{"compound": "ScSi2", "space_group": "Cmcm", "method": "r2SCAN+D3(BJ)", "density of states within about 0.2 eV of the Fermi energy [states/eV per atom]": 0.344}
{"compound": "MgAuZn2", "space_group": "I4/mmm", "method": "BEEF-vdW", "V/N [Å^3/atom]": 17}
{"compound": "K2SnMg2Te4", "space_group": "C2/m", "method": "HSE", "lowest optical phonon frequency at Γ (imaginary shown as negative) [1/cm]": 19.97}
{"compound": "SO3", "space_group": "P21/c", "system": "+1.5% (001) biaxial strain", "method": "LDA", "theoretical bandgap [eV]": 5.6}